[HSE] CaTeF6 (Fm-3m): theoretical Eg^dir = 5.765 eV
[SCAN0] ordered ZnSn0.5Si0.5Sb0.5P1.5 (P1): theoretical Eg^dir = 2.233 eV
[r²SCAN0] MgCu2GeSSe3 (Cm), at a pressure of 2 GPa: theoretical Eg^dir = 2.564 eV
[HSE] ordered CaCu2Se0.5S1.5 (Cm): theoretical Eg^dir = 2.178 eV
[mBJ] CsIrS2 (R-3m): theoretical Eg^dir = 2.014 eV
[GGA-PBEsol] yttrium gallium aluminum nitride YGa2AlN4 (Pmm2): theoretical Eg^dir = 2.084 eV
[HISS+SOC] sodium nickel tin telluride Na2NiSnTe4 (I-4): theoretical Eg^dir = 1.066 eV, hole effective mass (harmonic mean over directions) = 0.700 mₑ
[r²SCAN+SOC] ordered Si0.5Ge0.5 (R-3m): theoretical Eg^dir = 0.923 eV